An O atom (bonded to 2 In, 1 Ga and 1 Zn; 2.70 Å from the defect) at an O vacancy holding one H (charge -1; as H on metal; the missing O was bonded to 2 Ga and 2 Zn; nearest metals Zn at 1.3 Å, Zn at 1.6 Å, Ga at 2.3 Å, In at 2.8 Å and Ga at 3.2 Å) in amorphous InGaZnO4 (cooled at 3 K/ps) was studied in HSE06 on r2SCAN geometries (remark: such values missed their lab check; a learned potential made the glass; it may ionize in a larger cell; metals trap two of the electrons, and in HSE06 such forms are almost never as stable as charge +1), where its ¹⁷O QCC (C_Q) equals 4.02 MHz.